crystal  space group  method  result
cobalt(II) phosphide  P-4m2  DFT-r2SCAN  absorption cross section per particle volume (C_abs/V) for a small sphere immersed in water, 400 to 700 nm 13 μm²/μm³; absorption cross section per particle volume (C_abs/V) for a small sphere immersed in water, 700 to 1350 nm 3.7 μm²/μm³
Ti2BiS  R-3m  DFT-r2SCAN  unscreened free-carrier plasma energy ħω_p 3.53 eV; minimum Drude plasma frequency over polarization directions 2.72 eV; lowest plasmon energy 18.84 eV; plasmonic figure of merit −ε′/ε″ at 633 nm 0.12; solar-weighted absorptance of an optically thick sample 42 %; fraction of daylight transmitted by a 10-nm-thick film 25 %
LiZrPdTl  F-43m  DFT-r2SCAN  CBM effective mass 0.86 mₑ
C16H22Cl6F2N2Sn  P-1  r²SCAN+rVV10  hole mass 20° off the bc-plane normal 5.2 mₑ; hole effective mass mh* at 15° to the [1−10] axis 13 mₑ
Ta2NbTe2S4  P3m1  r²SCAN+rVV10  d ln μ/d ln V of the magnetic moment μ 0.70; bulk modulus 35.0 GPa
Ru2I5Cl  Amm2  DFT-HSE06  computed band gap 0.80 eV
Pd5Bi4  C2/m  DFT-r2SCAN  interband part of Im ε(ω) at a photon energy of 0.5 eV 106; interband part of Im ε(ω) at a photon energy of 0.75 eV 69; interband part of Im ε(ω) at a photon energy of 1 eV 48; interband part of Im ε(ω) at a photon energy of 1.25 eV 35; interband part of Im ε(ω) at a photon energy of 1.5 eV 29; interband part of Im ε(ω) at a photon energy of 2 eV 24
Ba2Pt6BAs  R-3m  DFT-r2SCAN  4s orbital population per As atom (occupied states) 1.6; EF-referenced center of mass of the occupied As 4s partial DOS -12.49 eV; 4p orbital population per As atom (occupied states) 3.7; EF-referenced center of mass of the occupied As 4p partial DOS -4.76 eV
SrAuScS3  Pnma  DFT-r2SCAN  distance between the nearest gold and sulfur atoms 2.50 angstrom; distance between the nearest scandium and sulfur atoms 2.56 angstrom; distance between the nearest strontium and sulfur atoms 2.97 angstrom
Na3UI2Br6  C2/m  DFT-HSE06  magnitude of the largest U magnetic moment within atomic spheres 1.20 μ_B
LiGaCr4Se8  F-43m  DFT-r2SCAN  DOS-weighted average of E − E_VBM over occupied Se 4p states -2.69 eV
ErOs2Si2  I4/mmm  DFT-r2SCAN  DOS at the Fermi level 0.52 per eV per atom